At the r²SCAN+rVV10 on rescaled r²SCAN geometries level, one F atom captured by the Ti monovacancy in orthorhombic TiSi2 in Cmcm (F next to 1 Si, host Si displaced off the lattice sites) (remark: not checked against measurements) shows an E_b of interstitial F to the vacancy (no ZPE, E_b > 0 for attraction) of 1.82 eV and a trapping energy of interstitial fluorine at the vacancy (positive if trapping is favourable, including r2SCAN zero-point energy) of 1.83 eV.